DFT results

compound & symmetry & system & method & result \\
\hline
Ce$_6$SiO$_{12}$ & R$\bar{3}$ & - & PBEsol & shear elastic modulus 59 GPa; E 157 GPa \\
La2Po3 & R-3m & - & HSE06 & calculated VBM–CBM gap 1.6 eV \\
PaVO5 & Pba2 & - & r2SCAN & E$_{form}$ -3.2 eV atom⁻¹ \\
Mg$_7$Pt$_9$ & P4/mmm & neutral missing Pt atom, Pt-rich regime & r2SCAN & formation energy 1.1 eV \\
tetragonal RbLi2Mn3SbAs2 & P4/nmm & - & r2SCAN & maximum magnetic moment on an individual atom 4.17 μB; magnetization 0.00 T; energy change from FM to the most stable non-FM ordering -348 meV per magnetic atom \\
HgIn$_{14}$Se$_{14}$ & R3 & - & r2SCAN+rVV10 & calculated VBM–CBM gap 0.9 eV \\
SrIrGa$_4$ & Pmma & (211) surface & r2SCAN & surface energy 1.0 J m⁻² \\
Ti$_3$B$_4$Bi$_2$ & Immm & - & r2SCAN+rVV10 & shear elastic modulus 47 GPa; E 118 GPa \\